Simulation summary

ordered W0.5Mo0.5OS (P-6m2, #187), pressure: 2 GPa / rSCAN / theoretical band gap Eg: 0.00 eV
Hg2MgS2Se (P3m1, #156) / SevenNet-l3i5 (machine-learned potential) (remark: without LO-TO splitting) / top zone-centre optical mode: 287 cm⁻¹
TiMg2SiO6 (R3, #146), uniaxial [0001] strain of +3% / PBE0 / theoretical minimum vertical band gap: 5.925 eV
GaAlPSb (Cm) / PET-MAD-S 1.6 (machine-learned potential) / G_VRH: 36.93 GPa / VRH Young's modulus: 92.87 GPa / Poisson's ratio (Voigt–Reuss–Hill average): 0.257 / theoretical Vickers hardness (Hv, empirical model): 5.576 GPa / polycrystalline P-wave velocity: 5.171 km/s / polycrystalline shear wave velocity: 2.955 km/s